DFT results

Compound	Space group	Method	E$_{f}$ [eV/atom]
Ba$_{12}$Mg$_{2}$ZrAs$_{8}$Se$_{4}$	P2	r²SCAN+rVV10	-1.60